Calculated properties

We ran RPBE on rescaled r2SCAN geometries on cleavage through a sheet of Re on Ir sites in the (111) plane of Ir (Fm-3m) (3.91 Re per nm² or 1 per 4 primitive cells of the plane, neutral cell, cut between atomic planes 2.22 Å apart) (remark: not checked against measurements) and found that its change in rigid work of separation per Re atom relative to the pure crystal is 0.56 eV, its peak cohesive stress in unrelaxed cleavage, approximated by the stress at r2SCAN's peak-stress opening is 39.5 GPa and its relative change in peak traction compared with the pure crystal, estimated at the r2SCAN peak opening is 5.9 %.